First-principles data

c-C(CH3)CH2CH2CH2CH2/Rh(111)
functional: rev-vdW-DF2
remark: some starts fell apart, so it may be short-lived
nearest surface Rh distance from adsorbate C: 2.15 Å
length of the longest C-C bond within the adsorbed species: 1.54 Å